Calculated properties

Crystal & Space group & System & Theory & Remark & Result \\
\hline
Ti3NbCo8 & P-4m2 & +2% uniaxial strain along [110], other dimensions held & DFT (PBEsol) & - & electronic density of states near the Fermi level (within about 0.4 eV) 1.464 states/eV per atom; strain energy 4.939 meV/atom; axial stress under uniaxial loading (tensile positive) 6.988 GPa \\
RhCo7 & C2/m & - & PET-OMat-S (machine-learned potential) & - & volume per atom 11.4 A^3/atom \\
MnFePd$_{3}$Ni$_{3}$ & P$\bar{4}$m2, no. 115 & -2.4% biaxial strain parallel to (100) & PET-OMat-S (machine-learned potential) & - & volume per atom 12.8 A^3/atom \\
zinc silicon nitride & R3m, no. 160 & - & DFT (PBEsol) & without LO-TO splitting & highest Γ-point phonon frequency 999 cm-1 \\
NiCu$_{2}$Zn & P4/mmm, no. 123 & - & DFT (PBE) & - & in-plane ρ$_{0}$ × λ (⊥ c) 9.913 10⁻¹⁶ Ω m²; ρ × λ parallel to the c axis 19.25 10⁻¹⁶ Ω m² \\
Ge$_{2}$Sb$_{2}$O$_{5}$ & P$\bar{3}$m1, no. 164 & - & SevenNet-0 (machine-learned potential) & doubtful: it includes the strain energy of another functional's geometry & heat of formation -0.77 eV/atom \\
Co$_{2}$Ni$_{3}$Si$_{10}$ & I4/mmm, no. 139 & - & DFT (PBEsol) & - & volume per atom 12.7 A^3/atom \\
Cs$_{2}$RbTaO$_{8}$ & I$\bar{4}$2m, no. 121 & +2% biaxial strain parallel to (001) & DFT (LDA) & - & strain perpendicular to the (001) plane -1.246 % \\